Computed values

| Crystal | Space group | Functional | Result |
|---|---|---|---|
| RhRuHf$_{2}$ | Pmma | r²SCAN | cell volume per atom 17.0 Å³/atom |
| NiVNb | Amm2 | r²SCAN | free-carrier plasma frequency 2.07 eV; RMS Fermi velocity 1.67 ×10⁵ m/s; product of resistivity and mean free path 20.5 ×10⁻¹⁶ Ω m²; ħω_p,min 1.85 eV; largest principal value of ω$_{p}$ 2.36 eV; ρ$_{0λ}$ along the best axis 16.7 ×10⁻¹⁶ Ω m² |
| Sr3MgGe2O8 | C2/c | r²SCAN | energy offset between the first and second valence bands 0.00 eV |
| LaTeF | P63/mmc | r²SCAN | elastic stiffness constant C$_{11}$ 133 GPa; elastic stiffness constant C$_{12}$ 62.1 GPa; elastic stiffness constant C$_{13}$ 39.7 GPa; elastic stiffness constant C$_{33}$ 113 GPa; elastic stiffness constant C$_{44}$ 43.3 GPa |